Calculated properties

Q: What does PBEsol give for a TiNbC₂(11-20) slab (#166) (6.2 Å film)?
A: The surface energy is 3.74 J/m².